DFT results

Crystal  Symmetry  System  Method  Remark  Isotropic ²⁵Mg hyperfine coupling a [MHz]  Axial ²⁵Mg hyperfine coupling b (A∥ = a + 2b) [MHz]
rock-salt magnesium oxide  -  complex of a Mg vacancy defect and substitutional Ga on the Mg site (VMg–GaMg), charge +1, spin 1, about C2v symmetry, nucleus: Mg with 6 O at 2.06 to 2.14 Å, 2.14 Å from the atom with the most spin, mean of 4 alike  PBEsol on HSE06 geometries  the isotropic part lacks core polarization  0.95  -0.05
4H-silicon carbide  P6_3mc  complex of substitutional Mg on the Si site and a C-on-Si antisite (MgSi–CSi), 4H polytype, charge 0, spin 1, on the hexagonal site of Si and the quasi-cubic site of Si, about C1 symmetry, nucleus: Mg with 4 C at 2.09 to 2.21 Å, part of the defect, 3.12 Å from the atom with the most spin  r²SCAN on HSE06 geometries  the ground state is unsure; the isotropic part lacks core polarization  2.89  -1.37